First-principles data

- Mn3B [P21/m]: r2SCAN meta-GGA ρ 6.30 g/cm^3, E_hull (compound itself excluded from the hull) 187 meV atom⁻¹, cohesive energy 4.02 eV atom⁻¹, DOS at the Fermi level 0.44 per eV per atom
- Sc4Ni2In3Si [Cmmm, #65]: r2SCAN meta-GGA (remark: the magnetic order is undecided) largest atomic magnetic moment 0.36 μ_B, magnetization 0.01 T, absolute spin polarisation at the Fermi level 2 %, ferromagnetic stabilization energy relative to the lowest competing magnetic order 0.0 meV per magnetic atom
- TbPtIn [P-62m, #189]: r2SCAN meta-GGA modulus of rigidity (G) 34 GPa, Young's modulus 93 GPa
- La2Mo2Te5 [P4/mmm, #123]: r2SCAN+rVV10 theoretical band-gap energy 0.0 eV
- CaCePaO5F [Cm, #8]: HSE06 hybrid DFT theoretical direct band gap 3.80 eV
- BaSnRuO5 [Pbam]: HSE06 hybrid DFT atomic volume 14 A^3/atom
- Ru6Si [Cmcm]: r2SCAN meta-GGA ρ 11.38 g/cm^3, E_hull (compound itself excluded from the hull) 40 meV atom⁻¹, cohesive energy 6.21 eV atom⁻¹, DOS at the Fermi level 0.56 per eV per atom
- NbV2O6 [P2_1, #4]: r2SCAN+U atomic volume 11 A^3/atom
- ZrBe4C3 [R-3m, #166]: HSE06 hybrid DFT theoretical band-gap energy 0.0 eV
- BaFe2S4 [I422, #97], (100) surface plane: r2SCAN meta-GGA ionization potential (IP) 5.6 eV
- PtV2Te3 [R-3m, #166]: r2SCAN+rVV10 (remark: the magnetic order is undecided) largest atomic magnetic moment 2.39 μ_B, magnetization 0.00 T, absolute spin polarisation at the Fermi level 0.00 %, ferromagnetic stabilization energy relative to the lowest competing magnetic order -6 meV per magnetic atom
- MgAl2O4 [I-42m]: r2SCAN meta-GGA bulk modulus 113 GPa [measured: MgAl2O4 (spinel, Fd-3m): bulk modulus = 195 GPa (isothermal)]